First-principles data

| crystal | space group | functional | E_form [eV/atom] |
|---|---|---|---|
| Co2(SeO3)F2 | Pnma | r2SCAN+U | -1.62 |